Sc₂Al (space group P6₃/mmc), Ga-on-Al substitution (GaAl), 1 out of 12 by PBE => length of lattice vector a 4.894 angstrom, cell length c 6.157 angstrom, average of the 11 shortest interatomic distances from the doping site 3.088 angstrom, relative change in volume per atom -0.275 %